Calculated properties

Task: estimate the hybrid DFT (HSE06) result for Ti on Al's site next to interstitial H in wurtzite AlN (P63mc) (charge +1, spin 1/2, about Cs symmetry, nucleus: Ti with 4 N at 1.94 to 2.14 Å, part of the defect and with the most spin) (remark: not checked against measurements; this charge is never the stable one).
Answer: CQ(⁴⁷Ti) -32.5 MHz and asymmetry of the EFG tensor 0.22

Task: estimate the PBEsol on HSE06 geometries result for the complex formed by titanium on the hafnium site and yttrium on the hafnium site in ordered Hf0.5Zr0.5O2 (Pc) (polar orthorhombic phase, Hf and Zr in alternate (001) planes, charge 0, spin 1/2, about C1 symmetry, nucleus: Ti with 7 O at 1.87 to 2.35 Å, part of the defect, 2.14 Å from the atom with the most spin) (remark: not checked against measurements; a lower, rearranged state exists).
Answer: CQ(⁴⁷Ti) 34.8 MHz

Task: estimate the r²SCAN on HSE06 geometries result for the complex formed by nitrogen on the oxygen site and titanium on the magnesium site in B1 MgO (charge -1, spin 1, about C2 symmetry, nucleus: Ti with 1 N at 2.08 Å and 5 O at 2.19 to 2.20 Å, part of the defect and with the most spin) (remark: not checked against measurements).
Answer: CQ(⁴⁷Ti) 33.1 MHz

Q: What does DD-PBE0 on HSE06 geometries give for vanadium (V, which isn't a vacancy) on Ti's site in tetragonal SrTiO3 (I4/mcm) (charge -1, spin 1, about C1 symmetry, nucleus: Ti with 6 O at 1.84 to 2.04 Å, 3.85 Å from the atom with the most spin) (remark: not checked against measurements; some of the distortion may be the host's own)?
A: The CQ(⁴⁷Ti) is -11.2 MHz.

Q: What does r²SCAN on HSE06 geometries give for an oxygen monovacancy in rutile (TiO2) (charge 0, spin 1, about C1 symmetry, nucleus: Ti with 6 O at 1.98 to 2.05 Å, 7.52 Å from the atom with the most spin) (remark: not checked against measurements)?
A: The CQ(⁴⁷Ti) is 18.6 MHz.

Task: estimate the hybrid DFT (HSE06) result for the complex formed by sulfur on the carbon site and titanium on the silicon site in 4H-SiC (P63mc) (4H polytype, charge +1, spin 1/2, on the quasi-cubic site of C and the quasi-cubic site of Si, about Cs symmetry, nucleus: Ti with 4 C at 1.97 to 2.40 Å, 1 S at 2.39 Å and 1 Si at 2.64 Å, part of the defect and with the most spin) (remark: not checked against measurements; not fully relaxed).
Answer: CQ(⁴⁷Ti) 38.1 MHz and asymmetry of the EFG tensor 0.69

Q: What does DD-PBE0 on HSE06 geometries give for titanium on the lanthanum site in hexagonal La2O3 (P-3m1) (charge 0, spin 1/2, about Cs symmetry, nucleus: Ti with 4 O at 1.91 to 2.03 Å, part of the defect and with the most spin) (remark: not checked against measurements)?
A: The CQ(⁴⁷Ti) is -36.2 MHz.

Task: estimate the hybrid DFT (HSE06) result for the complex formed by nitrogen on the oxygen site and titanium on the indium site in bixbyite In2O3 (Ia-3) (charge +1, spin 1/2, on the In site with 6 O at a mean 2.19 Å, about C1 symmetry, nucleus: Ti with 5 O at 1.90 to 2.19 Å and 1 N at 2.02 Å, part of the defect, 2.02 Å from the atom with the most spin) (remark: not checked against measurements; this charge is never the stable one).
Answer: CQ(⁴⁷Ti) -23.6 MHz and asymmetry of the EFG tensor 0.13

Task: estimate the PBEsol on HSE06 geometries result for the complex formed by lithium on the gallium site and titanium on the gallium site in beta-Ga2O3 (charge 0, spin 1/2, on the Ga site with 4 O at a mean 1.84 Å and the Ga site with 6 O at a mean 2.00 Å, about C1 symmetry, nucleus: Ti with 6 O at 1.75 to 2.21 Å, part of the defect, 4.52 Å from the atom with the most spin) (remark: not checked against measurements).
Answer: CQ(⁴⁷Ti) -37.0 MHz

Q: What does r²SCAN on HSE06 geometries give for the complex formed by tin on the hafnium site and titanium on the hafnium site in monoclinic HfO2 (charge -1, spin 1/2, about C1 symmetry, nucleus: Ti with 7 O at 2.02 to 2.28 Å, part of the defect and with the most spin) (remark: not checked against measurements)?
A: The CQ(⁴⁷Ti) is -57.5 MHz.